Computed values

r2SCAN gives MgPd3Ga2 (space group P4/mmm) a magnitude of the Ga quadrupole coupling constant of 2.61 MHz and a max. NQR freq. (Ga) of 1.30 MHz.
HSE06 predicts that P<sub>3</sub>TeO<sub>9</sub> (space group Cc) has a calculated band gap E<sub>g</sub> of 2.19 eV.
r2SCAN shifted to the HSE06 gap predicts that TlTaS3 (space group Pnma) has an index of refraction along a at a wavelength of 589 nm of 3.16, a b-axis refractive index at 589 nm of 3.11 and an index of refraction along c at a wavelength of 589 nm of 3.27.
r2SCAN predicts that GdZnAlGe<sub>2</sub> (space group P3m1) has a volume per atom of 20.7 A^3/atom.
r2SCAN predicts that BaNiIrP<sub>2</sub> (space group I-4m2) has a formation energy from the elements of -0.90 eV/atom.
r2SCAN+U+rVV10 gives VMoO<sub>5</sub> (space group Cm) a K<sub>0</sub> of 100 GPa.
r2SCAN predicts that Sr<sub>3</sub>Ca<sub>4</sub>Au<sub>4</sub> (space group Immm) has a single-crystal elastic constant C44 of 11.3 GPa, a single-crystal elastic constant C55 of 13.2 GPa and a single-crystal elastic constant C66 of 19.7 GPa.
r2SCAN+rVV10 predicts that Li<sub>3</sub>Sm<sub>2</sub>YTe<sub>6</sub> (space group C2/m) has a valence-band separation E<sub>v1</sub> − E<sub>v2</sub> of 0.02 eV.
r2SCAN predicts that VNiB2 (space group Pnma) has a volume per atom of 8.6 A^3/atom.
r2SCAN gives MgMnPdPt (space group I-4m2) a volume per atom of 15.2 A^3/atom.
r2SCAN predicts that AmAgZnP<sub>2</sub> (space group P3m1) has an unscreened Drude plasma frequency ħω_p of 3.01 eV, a lowest unscreened intraband plasma energy over electric-field directions of 2.68 eV, a lowest-energy plasmon of 15.09 eV, a solar-weighted absorptance of an optically thick sample of 63 %, a visible light transmittance of a 10 nm film of 44 % and a spectral extent of optical hyperbolicity of 0.00 eV.
r2SCAN+rVV10 predicts that Tl<sub>3</sub>Y<sub>3</sub>NpSe<sub>8</sub> (space group R-3m) has a calculated minimum vertical gap between the valence and conduction bands of 0.85 eV and a calculated energy gap including spin-orbit interaction of 0.64 eV.